LiNbO3 (R3c), LiNbO3-type structure, in tension along [10-1-1], other stresses relaxed by DFT (r2SCAN) => lowest phonon frequency at 8.8% tensile strain (small-supercell wavevectors, translational modes excluded, negative if imaginary) 2.91 THz
Co (P6_3/mmc, No. 194), fluorine interstitial at an ⟨a⟩ edge dislocation with (0001) glide plane, Burgers vector 1/3⟨11-20⟩, line along ⟨1-100⟩, glide plane (0001), one defect per 8.7 Å of line by RPBE => nearest-neighbor distance of F in the bulk 1.93 Å, Lowdin charge of F, bulk -0.57 e, Hirshfeld μ(F), bulk site 0.11 μ_B
Cl⁺ fragment ion production via e⁻ + HfCl2(OH) → HfCl(OH) + Cl⁺ + 2e⁻ in the gas phase by r²SCAN-D4//ωB97X-D3(BJ) (remark: not checked against measurements; the spin-orbit correction may lower a closed shell slightly too much) => thermochemical reaction threshold ΔE(0 K) 18.46 eV
Al (Fm-3m), under a constant hydrostatic pressure of 8 GPa, in tension along [100], other stresses relaxed, stress and strain counted from the hydrostatic state by RPBE (remark: past the first instability in r2SCAN) => true stress at 47.5% tensile strain 19.3 GPa, true stress at 50% tensile strain 19.1 GPa